Calculated properties

crystal; space group; measured; theory; remark; heat of formation [eV/atom]
TiMoCN; R3m; -; r2SCAN meta-GGA; -; -0.88
Ge₂Zn₂S₃Te; Cm; -; DFT (PBEsol); -; -0.33
Ag₂InSbSe₄; Cmme; -; r2SCAN meta-GGA; -; -0.32
PbMg₅Se₄Te₂; P3m1; -; DFT-LDA; doubtful: it includes the strain energy of another functional's geometry; -0.92
Pb₄CdS₅; I4; -; WC; doubtful: it includes the strain energy of another functional's geometry; -0.54
In2AlAs3; Cm; -; SevenNet-0 (machine-learned potential); -; -0.31
BaAg₂P₂; I4/mmm; -; DFT (PBEsol); -; -0.50
BaPbAl₄O₈; Pm; -; LAK; doubtful: it includes the strain energy of another functional's geometry; -3.11
NbS₂H; R3m; -; HSE06+D3(BJ); -; -1.07
Hf5WZn2; I4/mmm; -; MS-B86bl; -; -0.04
MgNi₂Al; P4/mmm; -; MACE-MPA-0 (machine-learned potential); -; -0.43
Hf5WCo4; P4/mmm; -; DFT (PBEsol); -; -0.28
Ag₂Fe₂TiSe₆; P3̄1m; -; MACE-MPA-0 (machine-learned potential); doubtful: it relaxed to a cell whose proportions differ from the given one's by over 8%; -0.34
NbO; I-4m2; NbO (Pm-3m): formation enthalpy = -406 kJ/mol, or -2.1 eV/atom (298 K); RPA@r2SCAN; -; -1.55
Zr₄AsSe₅; C2/m; -; r2SCAN meta-GGA; -; -1.51
L12 TaIr₃; -; -; DFT (PBEsol); -; -0.69
Cr₅Ir; P4/mmm; -; DFT (PBEsol); -; 0.02
MgNi6As4; P-6m2; -; DFT-LDA; doubtful: it includes the strain energy of another functional's geometry; -0.34
ZrRuCoAl; F-43m; -; RPA@PBEsol; doubtful: it includes the strain energy of another functional's geometry; -0.60
LiRuO₃; R3c; -; r2SCAN meta-GGA; -; -1.46
Co₃Pd₂; P4/mmm; -; MACE-MPA-0 (machine-learned potential); -; 0.07
Ge2BiSc3Te8; Pm; -; r2SCAN+rVV10; -; -0.79
La2Co3RuGe4; P-4m2; -; PET-OMat-S (machine-learned potential); -; -0.60
NbMo₂Si₃C₆; P3m1; -; DFT-LDA; doubtful: it includes the strain energy of another functional's geometry; 0.20